According to GFN1-xTB (tight binding), monoclinic Zr2Se5S [Pm] has a modulus of rigidity (Hill average) of 23.41 GPa, a Hill Young's modulus EH of 60.26 GPa and a VRH Poisson's ratio of 0.287.